First-principles data

otherwise clean silicon (001)-(2×1) surface, reaction Si2H5* → SiH2* + SiH3* (decomposition of an adsorbed fragment; the group's SiH3 moves to a surface Si atom that is three or more bonds from its site, and its Si atom bonds to a surface Si atom that is two bonds from its site) at the two atoms of one dimer (Si-Si2H5 and Si-H), 2.36 nm² surface cell by r2SCAN+rVV10 (remark: a state with two lone dangling bonds may have a lower, spin-polarized form; other bonds change too) => product r(Si–Si), min of 2 new bonds 2.34 Å, length of the longer of the two new Si–Si bonds in the product 2.41 Å
clean Si0.5Ge0.5(001)-(2×1) surface of a layer commensurate with the silicon lattice (−2.0% in-plane strain), reaction SiH4(g) → SiH3* + H* (dissociative adsorption) at the two atoms of one dimer (bare Si and bare Si), 2.36 nm² surface cell by r2SCAN+rVV10 (remark: one random arrangement of the alloy) => d(Si-Si) of the new bond, product 2.33 Å, H-Si internuclear distance across the new bond in the optimized product structure 1.49 Å
hydrogen-covered silicon (001)-2×1 surface with a single subsurface carbon atom immediately under the reacting site, reaction Si2H6(g) + H* → SiH3* + SiH4(g) (exchange with a surface group; the molecule's Si atom gives one of its own H atoms to the leaving group, and takes the surface's) at a surface Si atom, 2.36 nm² surface cell by r2SCAN+rVV10 => d(Si-Si) of the new bond, product 2.35 Å, Si-H internuclear distance across the new bond in the optimized product structure 1.49 Å